Computed values

stannite Cu2HgSiTe4 (I-42m) (at p = 2 GPa) was studied in GGA-PBEsol (remark: doubtful: the gap is so narrow that the bands may be crossed or inverted), where its theoretical bandgap equals 0.08 eV. Within DFT-LDA, tetragonal CrAu2 (I4/mmm) (uniaxially strained by +1.2% along [001]) is found to have a theoretical bandgap of 0.00 eV. Within r²SCAN, GdFeO3-type LaTiO3 is found to have a theoretical bandgap of 0.00 eV. Experiment gives it a band gap of 0.2 eV (orthorhombic perovskite, Mott gap). monoclinic C14H24CoN2O15As4 (C2/c) was studied in HSE (remark: doubtful: the run may have ended in a false, metastable or unconverged electronic or spin state), where its theoretical bandgap equals 3.41 eV. Within N12, cubic Cu6GeO8 (Fm-3m) (at p = 6 GPa) is found to have a theoretical bandgap of 0.00 eV. Within r2SCANh, wurtzite-kesterite Ag2ZnSiS4 (at p = 1.5 GPa) is found to have a theoretical bandgap of 2.97 eV. In experiments on Ag2ZnSiS4 (Pc) at ambient pressure, the optical gap is 3.28 eV. hexagonal Fe4C2AsSe (P-6m2) was studied in optB86b-vdW, where its theoretical bandgap equals 0.00 eV. Within GGA-PBEsol, Ta3Nb (Cmcm) (+2.25% shear strain between [001] and [100]) is found to have a theoretical bandgap of 0.00 eV. trigonal GaSiO3 (P-31m) (applied [1-100]–[0001] shear of +0.75%) was studied in DFT-LDA, where its theoretical bandgap equals 3.79 eV. Within r2SCAN+rVV10, trigonal CdS (P3m1) (in the unit cell of HgS) is found to have a theoretical bandgap of 1.45 eV. Measurements on unstrained CdS (wurtzite, zincblende) find a band gap of 2.42 eV (300 K, direct). orthorhombic BaAu2HfTe4 (I222) was studied in B1WC, where its theoretical bandgap equals 1.95 eV. Within GGA-PBEsol, Fe5Pt3 (I-4m2) is found to have a theoretical bandgap of 0.00 eV.